{"formula": "SnSi8C", "sg": "Cm", "case": "(010) facet, thickness t = 7.4 Å", "xc": "PBEsol", "surface energy [J/m²]": 1.21}
{"formula": "Zn2Ni3W", "sg": "P4/mmm", "case": "(101) facet, thickness t = 10.3 Å", "xc": "PBEsol", "calculated band gap [eV]": 0.00}
{"formula": "TlBa2KI6", "sg": "R3", "case": "neutral barium vacancy (V_Ba) (site 1 of 2), supercell size: 30 atoms", "xc": "r2SCAN+D3(BJ)", "net spin moment of the cell [μB]": 2, "largest spin moment on one atom [μB]": 0.230}
{"formula": "NiCdRb2F6", "sg": "Fm-3m", "xc": "TM", "remark": "not the ground state", "calculated widest gap near the Fermi level [eV]": 2.238, "calculated gap between filled and empty levels [eV]": 2.238}
{"formula": "Ga3CuSc2", "sg": "P3m1", "case": "(11-20) facet, thickness t = 10.5 Å", "xc": "HSE06", "remark": "doubtful: it includes the strain energy of another functional's geometry", "surface energy [J/m²]": 1.52}
{"formula": "Co3Mo", "sg": "Pmmn", "case": "(100) facet, thickness t = 8.0 Å", "xc": "r2SCAN", "remark": "doubtful", "surface energy [J/m²]": 2.61}
{"formula": "pyrochlore iridate Y2Ir2O7", "case": "oxygen-site nitrogen (N_O) (next to 2 Ir), substituted fraction x = 1/28", "xc": "r2SCAN", "density of states within about 0.4 eV of the Fermi level [states/eV per atom]": 0.371}
{"formula": "ordered Mo0.75W0.25Pt2", "sg": "Immm", "xc": "r2SCAN", "formation energy [eV per atom]": -0.19}
{"formula": "3R-Lu2CCl2", "case": "ultrathin sheet, 1-layer-thick film", "xc": "r2SCAN+D3(BJ)", "electron effective mass [electron masses]": 0.33}
{"formula": "AuSiAs", "sg": "P1", "case": "neutral As vacancy, 36-atom cell", "xc": "r2SCAN+D3(BJ)-ATM", "calculated widest gap near the Fermi level [eV]": 0.349, "calculated gap between filled and empty levels [eV]": 0.000}
{"formula": "GaZnNi2Sc4", "sg": "R-3m", "case": "nickel-site lithium (Li_Ni), substituted fraction x = 1/8", "xc": "HSE06", "substitution energy [eV]": 0.57}
{"formula": "GaFrP", "sg": "Immm", "case": "neutral francium vacancy (V_Fr), supercell size: 30 atoms", "xc": "r2SCAN+SOC", "density of states within about 0.4 eV of the Fermi level [states/eV per atom]": 0.209}
{"formula": "1T-VS2", "sg": "P-3m1", "case": "Ta substituting for V, 1 in 9", "xc": "r2SCAN", "remark": "doubtful: it includes the strain energy of another functional's geometry", "substitution energy [eV]": -0.83}
{"formula": "Rh3YP", "sg": "I4mm", "case": "neutral phosphorus self-interstitial (P_i), 25 atoms per supercell, pure elements as reference", "xc": "GAM", "remark": "doubtful: it includes the strain energy of another functional's geometry", "formation energy [eV]": 0.62}
{"formula": "ZrNiCuAl", "sg": "F-43m", "case": "(110) surface, 4.3 Å film", "xc": "HSE12s", "remark": "doubtful: it includes the strain energy of another functional's geometry", "surface energy [J/m²]": 1.83}
{"formula": "LaVO3 (lanthanum vanadite)", "sg": "R-3c", "case": "neutral lanthanum antisite on the vanadium site (La_V), supercell size: 30 atoms", "xc": "r2SCAN", "remark": "not the ground state", "mean outward shift of the defect site's first shell of neighbours [Å]": 0.258, "largest shift of a host atom [Å]": 0.345}
{"formula": "MgRuIrGe", "sg": "F-43m", "case": "(110) surface, 4.3 Å film", "xc": "WC", "calculated band gap [eV]": 0.00}
{"formula": "PdCa3Ba", "sg": "P6_3/mmc", "xc": "PBEsol", "elastic constant C44 [GPa]": 9.87, "Poisson's ratio (Hill average)": 0.262, "longitudinal speed of sound in a polycrystal [km/s]": 3.015, "transverse speed of sound in a polycrystal [km/s]": 1.711, "elastic Debye temperature [K]": 168.6}
{"formula": "As2O3", "case": "Si substituting for As (site 2 of 2) in a sheet, 1 in 8", "xc": "LDA", "net spin moment of the cell [μB]": 1, "largest spin moment on one atom [μB]": 0.269}
{"formula": "ordered Ga0.125Al0.875Sb", "sg": "Pmm2", "xc": "r2SCAN", "volume [Å³ per atom]": 29.5}
{"formula": "GaNiPdTi", "sg": "F-43m", "case": "neutral nickel antisite on the titanium site (Ni_Ti), 32 atoms per supercell, pure elements as reference", "xc": "PBEsol", "formation energy [eV]": 1.46}
{"formula": "WNbS2Se2", "sg": "P3m1", "case": "selenium-site iodine (I_Se) (site 3 of 4), substituted fraction x = 1/16", "xc": "r2SCAN", "remark": "doubtful: it includes the strain energy of another functional's geometry", "substitution energy [eV]": 0.22}
{"formula": "RuNb2Ta2", "sg": "I4/mmm", "case": "(110) facet, thickness t = 4.5 Å", "xc": "r2SCAN", "density of states within about 0.2 eV of the Fermi level [states/eV per atom]": 1.222}
{"formula": "ordered Mg0.25Zn0.75Se0.75Te0.25", "sg": "P3m1", "case": "neutral tellurium antisite on the selenium site (Te_Se) (next to 1 Mg and 3 Zn), supercell size: 32 atoms", "xc": "HSE06", "calculated widest gap near the Fermi level [eV]": 1.647, "calculated gap between filled and empty levels [eV]": 1.647}
{"formula": "CuCaSb", "sg": "P6_3/mmc", "case": "neutral interstitial hydrogen (H_i), supercell size: 24 atoms", "xc": "mBEEF", "remark": "doubtful: the average over energy may be far from the value at the Fermi level itself, and can even change the other way", "density of states within about 0.4 eV of the Fermi level [states/eV per atom]": 0.165}
{"formula": "δ-Al3Ni2", "sg": "P-3m1", "case": "Sc substituting for Al (6-fold site), 1 in 18", "xc": "mBEEF", "density of states within about 0.4 eV of the Fermi level [states/eV per atom]": 0.294}
{"formula": "Fe3N2", "sg": "Pnma", "case": "(100) surface, 8.5 Å film", "xc": "HSE06", "magnetic moment [μB per atom]": 1.69}
{"formula": "AlCuPtZr", "sg": "F-43m", "xc": "PBEsol", "remark": "without LO-TO splitting", "highest zone-center phonon [cm⁻¹]": 253}
{"formula": "Hf2NbC3", "sg": "I4/mmm", "xc": "LDA (VWN)", "calculated band gap [eV]": 0.00}
{"formula": "Sn2Zn3Au2", "sg": "P6_3/mmc", "case": "gold-site copper (Cu_Au) (11-fold site), substituted fraction x = 1/12", "xc": "r2SCAN", "lattice constant a [Å]": 4.466, "lattice constant c [Å]": 15.87, "mean distance from the doped site to its 11 nearest neighbours [Å]": 2.702, "change in volume per atom [%]": -1.125}
{"formula": "GeSb2Te4 (GST124)", "sg": "R-3m", "case": "neutral antimony vacancy (V_Sb), 28 atoms per supercell, pure elements as reference", "xc": "SevenNet-l3i5 (machine-learned potential)", "formation energy [eV]": 0.38}
{"formula": "YLiS2", "sg": "I4_1/amd", "case": "neutral lithium antisite on the yttrium site (Li_Y), 32 atoms per supercell, pure elements as reference", "xc": "PBEsol", "formation energy [eV]": 5.75}